F diffusion along the Σ7 (321)[-111] symmetric tilt grain boundary in fcc Rh by DFT-PBEsol (remark: the same calculation in r2SCAN missed its lab check) -> Em of the substitutional F–Rh vacancy pair along [-111] 1.45 eV, Em of the substitutional F–Rh vacancy pair along [1-45] 1.49 eV, interstitial F migration energy along [-111] 0.70 eV, interstitial F migration energy along [1-45] 1.26 eV